According to DFT-r2SCAN, V substituting for W in W4Mo5 (space group I4/mmm) (8.33% V) has a lattice parameter a of 9.456 Å, a unit-cell edge length c of 3.150 Å, an average nearest-neighbor distance at the 8-coordinate dopant site of 2.717 Å and a ΔV/V (per-atom volumes) of -0.689 %.

According to DFT-r2SCAN, neutral aluminum on the zinc site in BaZn2Al (space group No. 166) (32-atom cell) has a mean outward displacement of first-shell atoms from the defect site of 0.012 Å and a maximum change in position of a host atom of 0.093 Å.

At the r2SCAN+D3(BJ)-ATM level, the (100) surface of Ta2Pd (space group P4/nmm) (8.2 Å film) shows a density of electronic states g(E) within roughly 0.2 eV on either side of the Fermi level of 0.876 states/eV per atom.

According to DFT-PBEsol, Hg2Zn3Se4Te (space group Imm2) has a B0 of 56 GPa.

According to DFT-PBEsol, neutral cadmium on the zinc site (next to 4 S) in Cd5Zn2S6Se (space group No. 160) (42-atom cell, from the pure elements) has a formation energy E_f of 0.10 eV.

According to DFT-r2SCAN, the (10-10) surface of ordered PbSnSe0.5Te1.5 (space group No. 166) (6.4 Å film) has a γ_surf of 0.33 J/m².

According to OFR2, La2FeAlO6 (space group No. 87) (remark: not the ground state) has a calculated ε(lowest unoccupied) − ε(highest occupied) of 0.719 eV.

According to MS-B86bl, a 2D sheet of Mo2ReSe6 (space group No. 8) (1 layer) has an electron work function of 3.87 eV.

According to mBEEF, AuCu5Sn3Bi3 (space group No. 156) has a density of electronic states g(E) within roughly 0.4 eV on either side of the Fermi level of 0.384 states/eV per atom.

At the DFT-PBEsol level, the (010) surface of YScFe2CGe2 (space group No. 8) (5.8 Å film) shows a total magnetic moment per atom of 0.14 Bohr magnetons per atom.

At the DFT-r2SCAN level, the (101) surface of SrCa2Au3 (space group No. 123) (10.3 Å film) shows an electron work function of 2.99 eV.

At the DFT-r2SCAN level, a 2D sheet of Bi2STeI2 (remark: doubtful) shows an ionization energy of 6.40 eV.

At the rVV10 level, a neutral germanium vacancy (next to 3 Te) in Ge2Bi2STe4 (space group No. 160) (36-atom cell) (remark: doubtful) shows a total magnetic moment per cell of 0.428 μB and a maximum spin magnetic moment on a single atom of 0.107 μB.

At the DFT-r2SCAN level, Al substituting for Nb in NbAu2 (space group P6/mmm) (1 in 9) shows a lattice parameter a of 4.663 Å, a unit-cell edge length c of 2.748 Å, an average nearest-neighbor distance at the 14-coordinate dopant site of 2.996 Å and a ΔV/V (per-atom volumes) of 0.222 %.

According to DFT (LDA), the (110) surface of MgZr2Rh (space group P4mm) (9.1 Å film) (remark: doubtful: it includes the strain energy of another functional's geometry) has a γ_surf of 1.75 J/m².

At the DFT-r2SCAN level, the (010) surface of SrCuCo2F8 (space group No. 65) (7.2 Å film) shows a maximum spin magnetic moment on a single atom of 2.748 μB.

According to DFT-PBEsol, neutral yttrium on the magnesium site in Mg3Y3PdAuCu (space group No. 143) (27-atom cell) has a density of electronic states g(E) within roughly 0.4 eV on either side of the Fermi level of 0.776 states/eV per atom.

At the DFT-HSE06 level, Cs2GeBr4ClI (space group No. 107) shows a me* of 0.47 mₑ.

At the r2SCAN+rVV10 level, the (010) surface of Sr2ScNbO6 (space group No. 14) (5.7 Å film) shows an ionization energy of 5.11 eV.

According to mBEEF, the (101) surface of Y5Au4Al (space group No. 123) (13.9 Å film) has a density of electronic states g(E) within roughly 0.2 eV on either side of the Fermi level of 0.672 states/eV per atom.

At the DFT-r2SCAN level, a substitutional hafnium impurity at the vanadium site in Cu3Au-type VIr3 (1 in 8) (remark: doubtful) shows a substitutional energy of -1.20 eV.

According to optB88-vdW, As substituting for Se (site 2 of 4) in Hf2SnS2Se4 (space group P3m1) (1 in 16) (remark: doubtful) has a total magnetic moment per cell of 0.207 μB and a maximum spin magnetic moment on a single atom of 0.031 μB.

According to DFT-HSE06, a neutral carbon vacancy (site 1 of 2) in Sc2C3N6 (space group No. 12) (33-atom cell, from the pure elements) (remark: doubtful: it includes the strain energy of another functional's geometry) has a formation energy E_f of 3.02 eV.

According to DFT (LDA), NaBaSrO6I (space group No. 216) has an ε(0) of 19.4.

Experimentally, undoped SiO2 (quartz, P3121) has a band gap of 9.0 eV (approximate). At the DFT-HSE06 level, a substitutional chromium impurity at the silicon site in SiO2 (space group No. 182) (1 in 12) shows a calculated maximum bandgap in the neighbourhood of the Fermi energy of 4.254 eV, a calculated ε(lowest unoccupied) − ε(highest occupied) of 4.254 eV, a total magnetic moment per cell of 2 μB and a maximum spin magnetic moment on a single atom of 1.600 μB.

At the DFT-r2SCAN level, the (10-10) surface of Pt3GeBi5 (space group No. 157) (22.7 Å film) shows a γ_surf of 0.63 J/m².

According to DFT-r2SCAN, Ir3Rh (space group No. 123) has a lattice parameter a of 2.710 Å and a unit-cell edge length c of 7.670 Å.

At the r2SCAN+D3(BJ)-ATM level, the (110) surface of RhAg3Zn4 (space group No. 123) (6.5 Å film) (remark: doubtful: it includes the strain energy of another functional's geometry) shows a γ_surf of 1.38 J/m².

According to PBEsol+DMFT, a substitutional arsenic impurity at the nickel site in L10 NiPt (space group No. 123) (12.5% As) has a maximum dynamically screened moment of a d shell in the paramagnetic state of 0.365 μB and a largest instantaneous d-electron local moment of 1.058 μB.

According to HSEsol, the (111) surface of Rb2ReCl6 (space group No. 225) (11.5 Å film) (remark: not the ground state) has a calculated E_gap of 2.90 eV.

According to SevenNet-l3i5 (machine-learned potential), a substitutional tantalum impurity at the hafnium site (site 2 of 2) in Hf4GaSnN2 (space group No. 187) (1 in 16) has a substitutional energy of 1.08 eV.

According to N12-SX, the (11-20) surface of SrCu3 (space group No. 166) (4.2 Å film) (remark: doubtful: it includes the strain energy of another functional's geometry) has a γ_surf of 0.97 J/m².